First-principles data

* monoclinic HfO2 (P21/c), pair made of a Nb dopant on a Hf site and a Zr dopant on a Hf site, charge -1, spin 1, about C1 symmetry, nucleus: Hf with 7 O at 2.06 to 2.25 Å, 3.39 Å from the atom with the most spin: HSE06 local spin population from Voronoi analysis 0.006 electrons, d-orbital spin population in the atom's PAW sphere 0.005 electrons
* 4H-SiC (P63mc), F on C's site next to vanadium (V, which isn't a vacancy) on Si's site, 4H polytype, charge +3, spin 1/2, on the quasi-cubic site of C and the quasi-cubic site of Si, about C1 symmetry, nucleus: Si with 4 C at 1.86 to 1.90 Å, 3.23 Å from the atom with the most spin: PBEsol on HSE06 geometries local spin population from Voronoi analysis 0.008 electrons